With HSE06, we obtain for CaInSCl [R3m] a computed smallest direct gap of 3.248 eV.

With r2SCAN+D3(BJ)-ATM, we obtain for LaTi2Zn [P4/mmm] a volume of 19.7 Å³ per atom.

Calculations on Zn3Y2Mn [P4/mmm] with HISS yield a density of states within about 0.4 eV of the Fermi level of 0.409 states/eV per atom, a spin polarisation near the Fermi level of -19.83 % and a largest spin moment on one atom of 4.575 μB.

Calculations on Mg2TiSe4 [Fd-3m] (P = 1.5 GPa) with HSE12 yield a computed band gap of 2.52 eV.

With PBEsol, we obtain for Cu2GaScS4 [I-42m] a formation energy of -0.90 eV per atom.

Calculations on Li2RaGeSe4 [I-42m] (+1.6% (001) biaxial strain) with PBEsol yield a computed smallest direct gap of 1.327 eV.

With r2SCAN+D3(BJ), we obtain for ZrSn2S3Se3 [P3m1] a mean electron effective mass of 0.55 electron masses.

With r²SCAN, we obtain for Mg2CdZnO4 [P-4m2] (+3% biaxial strain in (001), no Poisson relaxation) an energy relative to the unstrained cell of 17.33 meV/atom and a mean in-plane stress, positive in tension of 7.032 GPa.

Calculations on NbRu2Al [Fm-3m] (+1.6% uniaxial strain along [001], other dimensions held) with HSE06 (remark: without LO-TO splitting) yield a highest zone-center phonon frequency of 306 cm⁻¹.

Calculations on SnSi5C6 [P3m1] (-2.4% (0001) biaxial strain) with r²SCAN yield a lowest optical phonon at the zone centre (negative if imaginary) of 96.03 cm⁻¹, a mean lattice thermal conductivity at 300 K of 194.2 W/(m K), a lattice thermal conductivity across the c axis at 300 K of 252.5 W/(m K) and a mean lattice thermal conductivity at 300 K with a single isotope of each element of 245.3 W/(m K).

With TM, we obtain for SrSiAs2 [I-42d] (remark: doubtful) a mean electron effective mass of 0.40 electron masses.

With PBEsol, we obtain for HfZr2N [Immm] a computed band gap of 0.00 eV.

With LDA, we obtain for alpha-Ti [P63/mmc] a lowest optical phonon at the zone centre (negative if imaginary) of 100.8 cm⁻¹.

Calculations on Ga3Al2P4As [R3m] with HSE06 yield a computed band gap of 2.11 eV.

With LDA, we obtain for Mg3SSe2 [Immm] (+2% biaxial strain in (001), no Poisson relaxation) a computed band gap of 1.89 eV.

With PBEsol, we obtain for NaBiS2 [Pm] an elastic Debye temperature of 221.6 K.

Calculations on In2Ga3As5 [I-4m2] with PBEsol yield a formation energy of -0.25 eV per atom.

With PBEsol, we obtain for RuNiGaSi [Pmmm] a volume of 12.2 Å³ per atom.

With RS-DDH+SOC, we obtain for Mg3HgTe4 [P-43m] (P = 6 GPa) a computed smallest direct gap of 2.116 eV.

With PBEsol+DMFT, we obtain for Ni2InSn [P-6m2] a largest lasting moment of a d shell in the paramagnet of 0.034 μB, a largest instantaneous moment of a d shell of 0.969 μB and a mass enhancement of the quasiparticles of 1.204.

Calculations on LaPtGe [P63/mmc] with r²SCAN yield a volume of 23.0 Å³ per atom.

Calculations on Rh3PtAl4 [Pmmm] with PBEsol yield a formation energy of -1.05 eV per atom.

With PBEsol, we obtain for CdHfN2 [R-3m] (-0.8% biaxial strain in the (0001) plane) (remark: doubtful: two programs disagree under PBEsol) a birefringence (extraordinary less ordinary index) of -0.199.

With PET-OMAD-S (machine-learned potential), we obtain for Ca2Hf3ZrIr4 [C222] a formation energy of -0.70 eV per atom.

Calculations on AuAlSe2 [Pccm] with HSE06+D3 yield a computed band gap of 2.43 eV.

Calculations on CsRb2At3 [P-3m1] (-0.5% (0001) biaxial strain) with LDA yield an energy relative to the unstrained cell of 0.097 meV/atom and a mean in-plane stress, positive in tension of -0.059 GPa.

With r²SCAN, we obtain for Ga2Te5 [I4/m] (+1.2% (001) biaxial strain) a lowest optical phonon at the zone centre (negative if imaginary) of 69.47 cm⁻¹, a mean lattice thermal conductivity at 300 K of 2.595 W/(m K), a lattice thermal conductivity across the c axis at 300 K of 2.020 W/(m K), a lattice thermal conductivity along the c axis at 300 K of 3.746 W/(m K) and a mean lattice thermal conductivity at 300 K with a single isotope of each element of 2.636 W/(m K).

Calculations on Li2InGaSe4 [I-4] (P = 3 GPa) with PBEsol (remark: without LO-TO splitting) yield a highest zone-center phonon frequency of 422 cm⁻¹.

Calculations on HfTiPd6Zn4 [I4/mmm] with r2SCAN+D3(BJ) yield a computed band gap of 0.00 eV.

Calculations on InAl4Sb5 [I-4m2] (-2.4% (001) biaxial strain) with PBEsol yield an energy relative to the unstrained cell of 8.660 meV/atom and a mean in-plane stress, positive in tension of -1.967 GPa.

Calculations on TiCuAl3 [P3m1] with optB88-vdW yield a computed band gap of 0.00 eV.

Calculations on Na2CdSnBr6 [R3] with PBEsol yield a formation energy of -1.22 eV per atom.